Simulation summary

1T-RhTe$_{2}$ was studied in PBEsol with spin–orbit coupling, where its ħω_p equals 5.2 eV, its Fermi velocity v$_{F}$ (rms) equals 0.67 ×10⁶ m/s, its N(E$_{F}$) for both spins equals 0.53 per eV per atom, its λ$_{ep}$ equals 0.61, its transport EPC parameter equals 0.62 and its phonon energy at 50% of the integrated transport EPC strength λ$_{tr}$ equals 10 meV. orthorhombic BaSn in Cmcm, no. 63 was studied in r²SCAN, where its ħω_p equals 1.6 eV, its Fermi velocity v$_{F}$ (rms) equals 0.41 ×10⁶ m/s, its ω$_{log}$ equals 8.2 meV, its α²F(ω)/ω-weighted RMS phonon energy equals 10 meV, its λ⟨ω²⟩ equals 15 meV² and its phonon energy at 50% of the integrated e-ph coupling strength λ equals 9.2 meV. YCo2Si2 in I4/mmm was studied in r²SCAN, where its ħω_p equals 4.1 eV, its Fermi velocity v$_{F}$ (rms) equals 0.47 ×10⁶ m/s, its N(E$_{F}$) for both spins equals 0.42 per eV per atom, its λ$_{ep}$ equals 0.17, its transport EPC parameter equals 0.19 and its phonon energy at 50% of the integrated transport EPC strength λ$_{tr}$ equals 24 meV. Within r²SCAN, tetragonal LaRh$_{2}$P$_{2}$ in P4/nmm, no. 129 is found to have a ħω_p of 3.3 eV, a Fermi velocity v$_{F}$ (rms) of 0.38 ×10⁶ m/s, an ω$_{log}$ of 20 meV, an α²F(ω)/ω-weighted RMS phonon energy of 24 meV, a λ⟨ω²⟩ of 280 meV² and a phonon energy at 50% of the integrated e-ph coupling strength λ of 18 meV. Within r²SCAN, rhombohedral Nd$_{3}$Pt$_{2}$ in R-3, no. 148 is found to have a ħω_p of 2.1 eV, a Fermi velocity v$_{F}$ (rms) of 0.22 ×10⁶ m/s, a N(E$_{F}$) for both spins of 0.93 per eV per atom, a λ$_{ep}$ of 0.80, a transport EPC parameter of 0.79 and a phonon energy at 50% of the integrated transport EPC strength λ$_{tr}$ of 7.3 meV. hexagonal Mg$_{2}$Cu$_{3}$Si in P6$_{3}$/mmc, no. 194 was studied in r²SCAN, where its ħω_p equals 5.4 eV, its Fermi velocity v$_{F}$ (rms) equals 0.87 ×10⁶ m/s, its ω$_{log}$ equals 24 meV, its α²F(ω)/ω-weighted RMS phonon energy equals 27 meV, its λ⟨ω²⟩ equals 150 meV² and its phonon energy at 50% of the integrated e-ph coupling strength λ equals 26 meV. Mg2IrAg2 in I4/mmm was studied in r²SCAN, where its ħω_p equals 6.2 eV, its Fermi velocity v$_{F}$ (rms) equals 0.93 ×10⁶ m/s, its ω$_{log}$ equals 11 meV, its α²F(ω)/ω-weighted RMS phonon energy equals 18 meV, its λ⟨ω²⟩ equals 64 meV² and its phonon energy at 50% of the integrated e-ph coupling strength λ equals 11 meV. Ta2Te in P4/nmm was studied in PBEsol with spin–orbit coupling, where its ħω_p equals 2.5 eV, its Fermi velocity v$_{F}$ (rms) equals 0.25 ×10⁶ m/s, its ω$_{log}$ equals 12 meV, its α²F(ω)/ω-weighted RMS phonon energy equals 14 meV, its λ⟨ω²⟩ equals 130 meV² and its phonon energy at 50% of the integrated e-ph coupling strength λ equals 12 meV. Within r²SCAN, tetragonal TiNbC$_{2}$ in P4/mmm, no. 123 is found to have a ħω_p of 6.1 eV, a Fermi velocity v$_{F}$ (rms) of 0.71 ×10⁶ m/s, an ω$_{log}$ of 36 meV, an α²F(ω)/ω-weighted RMS phonon energy of 48 meV, a λ⟨ω²⟩ of 1300 meV² and a phonon energy at 50% of the integrated e-ph coupling strength λ of 33 meV. Within r²SCAN, A15 Mo3Sn in Pm-3n is found to have a ħω_p of 5.4 eV, a Fermi velocity v$_{F}$ (rms) of 0.57 ×10⁶ m/s, an ω$_{log}$ of 21 meV, an α²F(ω)/ω-weighted RMS phonon energy of 22 meV, a λ⟨ω²⟩ of 240 meV² and a phonon energy at 50% of the integrated e-ph coupling strength λ of 23 meV. Within PBEsol with spin–orbit coupling, Y3Rh2PdSn3 in P-62m is found to have a ħω_p of 3.4 eV, a Fermi velocity v$_{F}$ (rms) of 0.47 ×10⁶ m/s, a N(E$_{F}$) for both spins of 0.42 per eV per atom, a λ$_{ep}$ of 0.30, a transport EPC parameter of 0.35 and a phonon energy at 50% of the integrated transport EPC strength λ$_{tr}$ of 13 meV. hexagonal HfPdGa in P-62c, no. 190 was studied in r²SCAN, where its plasma energy ħω_p along a equals 0.97 eV and its c-axis plasma frequency equals 2.9 eV. half-Heusler MgPdSb in F-43m was studied in r²SCAN, where its ħω_p equals 6.3 eV, its Fermi velocity v$_{F}$ (rms) equals 0.89 ×10⁶ m/s, its ω$_{log}$ equals 13 meV, its α²F(ω)/ω-weighted RMS phonon energy equals 16 meV, its λ⟨ω²⟩ equals 97 meV² and its phonon energy at 50% of the integrated e-ph coupling strength λ equals 15 meV. MnP-type PtGe in Pnma was studied in r²SCAN, where its plasma energy ħω_p along a equals 4.4 eV, its plasma frequency along the b axis equals 5.0 eV and its c-axis plasma frequency equals 4.3 eV. Within PBEsol with spin–orbit coupling, BaSc2Sb2O in P4/mmm is found to have a ħω_p of 2.2 eV, a Fermi velocity v$_{F}$ (rms) of 0.45 ×10⁶ m/s, an ω$_{log}$ of 19 meV, an α²F(ω)/ω-weighted RMS phonon energy of 27 meV, a λ⟨ω²⟩ of 140 meV² and a phonon energy at 50% of the integrated e-ph coupling strength λ of 20 meV. Within r²SCAN, ZrCu4Zn in F-43m is found to have a ħω_p of 1.7 eV, a Fermi velocity v$_{F}$ (rms) of 0.30 ×10⁶ m/s, a N(E$_{F}$) for both spins of 0.17 per eV per atom, a λ$_{ep}$ of 0.12, a transport EPC parameter of 0.12 and a phonon energy at 50% of the integrated transport EPC strength λ$_{tr}$ of 16 meV. hexagonal ThAu$_{2}$ in P6/mmm, no. 191 was studied in r²SCAN, where its plasma energy ħω_p along a equals 4.4 eV and its c-axis plasma frequency equals 4.8 eV. orthorhombic Ni$_{2}$GeSi in Pmn2$_{1}$, no. 31 was studied in r²SCAN, where its ħω_p equals 5.3 eV, its Fermi velocity v$_{F}$ (rms) equals 0.72 ×10⁶ m/s, its ω$_{log}$ equals 20 meV, its α²F(ω)/ω-weighted RMS phonon energy equals 24 meV, its λ⟨ω²⟩ equals 140 meV² and its phonon energy at 50% of the integrated e-ph coupling strength λ equals 20 meV. Within GGA-PBEsol, triclinic Ti$_{4}$GeSi$_{7}$ in P-1, no. 2 is found to have a ħω_p of 3.1 eV, a Fermi velocity v$_{F}$ (rms) of 0.44 ×10⁶ m/s, a N(E$_{F}$) for both spins of 0.26 per eV per atom, a λ$_{ep}$ of 0.20, a transport EPC parameter of 0.19 and a phonon energy at 50% of the integrated transport EPC strength λ$_{tr}$ of 35 meV. Within r²SCAN, La3Se4 in I-43d is found to have a ħω_p of 2.0 eV, a Fermi velocity v$_{F}$ (rms) of 0.19 ×10⁶ m/s, an ω$_{log}$ of 9.5 meV, an α²F(ω)/ω-weighted RMS phonon energy of 11 meV, a λ⟨ω²⟩ of 190 meV² and a phonon energy at 50% of the integrated e-ph coupling strength λ of 9.0 meV. tetragonal Ta$_{4}$WMo in P4/mmm, no. 123 was studied in r²SCAN, where its plasma energy ħω_p along a equals 7.4 eV and its c-axis plasma frequency equals 5.1 eV. Within r²SCAN, B2 LaTl is found to have a ħω_p of 3.5 eV, a Fermi velocity v$_{F}$ (rms) of 0.46 ×10⁶ m/s, a N(E$_{F}$) for both spins of 0.72 per eV per atom, a λ$_{ep}$ of 0.40, a transport EPC parameter of 0.62 and a phonon energy at 50% of the integrated transport EPC strength λ$_{tr}$ of 4.6 meV. orthorhombic Nb$_{5}$B$_{6}$ in Cmmm, no. 65 was studied in r²SCAN, where its ħω_p equals 5.0 eV, its Fermi velocity v$_{F}$ (rms) equals 0.63 ×10⁶ m/s, its N(E$_{F}$) for both spins equals 0.27 per eV per atom, its λ$_{ep}$ equals 0.33, its transport EPC parameter equals 0.34 and its phonon energy at 50% of the integrated transport EPC strength λ$_{tr}$ equals 30 meV. Within PBEsol with spin–orbit coupling, D019 MoIr$_{3}$ is found to have a plasma energy ħω_p along a of 5.0 eV and a c-axis plasma frequency of 5.2 eV. orthorhombic LaNiAg in Cmcm, no. 63 was studied in r²SCAN, where its plasma energy ħω_p along a equals 4.0 eV, its plasma frequency along the b axis equals 3.5 eV and its c-axis plasma frequency equals 4.2 eV. Within r²SCAN, tetragonal NiIrZn$_{2}$ in P4/mmm, no. 123 is found to have a plasma energy ħω_p along a of 5.8 eV and a c-axis plasma frequency of 5.1 eV. Within PBEsol with spin–orbit coupling, rhombohedral Hf$_{2}$V$_{3}$Ir in R-3m, no. 166 is found to have a ħω_p of 3.1 eV, a Fermi velocity v$_{F}$ (rms) of 0.35 ×10⁶ m/s, a N(E$_{F}$) for both spins of 0.50 per eV per atom, a λ$_{ep}$ of 0.21, a transport EPC parameter of 0.21 and a phonon energy at 50% of the integrated transport EPC strength λ$_{tr}$ of 28 meV. Within r²SCAN, Zr3Cu4Si2 in P-62m is found to have a plasma energy ħω_p along a of 2.1 eV and a c-axis plasma frequency of 2.3 eV. orthorhombic Sc$_{4}$Bi$_{3}$Te in Cmmm, no. 65 was studied in PBEsol with spin–orbit coupling, where its ħω_p equals 3.4 eV, its Fermi velocity v$_{F}$ (rms) equals 0.56 ×10⁶ m/s, its ω$_{log}$ equals 14 meV, its α²F(ω)/ω-weighted RMS phonon energy equals 18 meV, its λ⟨ω²⟩ equals 72 meV² and its phonon energy at 50% of the integrated e-ph coupling strength λ equals 20 meV. Within r²SCAN, Ti3NbN4 in Pm-3m is found to have a ħω_p of 8.4 eV, a Fermi velocity v$_{F}$ (rms) of 0.78 ×10⁶ m/s, an ω$_{log}$ of 25 meV, an α²F(ω)/ω-weighted RMS phonon energy of 33 meV, a λ⟨ω²⟩ of 1300 meV² and a phonon energy at 50% of the integrated e-ph coupling strength λ of 22 meV. Within PBEsol with spin–orbit coupling, cubic VWMo$_{2}$ in Fm-3m, no. 225 is found to have a ħω_p of 7.4 eV, a Fermi velocity v$_{F}$ (rms) of 0.80 ×10⁶ m/s, an ω$_{log}$ of 24 meV, an α²F(ω)/ω-weighted RMS phonon energy of 26 meV, a λ⟨ω²⟩ of 170 meV² and a phonon energy at 50% of the integrated e-ph coupling strength λ of 27 meV. Within PBEsol with spin–orbit coupling, trigonal Hf$_{3}$C$_{2}$N in P-3m1, no. 164 is found to have a plasma energy ħω_p along a of 5.9 eV and a c-axis plasma frequency of 4.4 eV.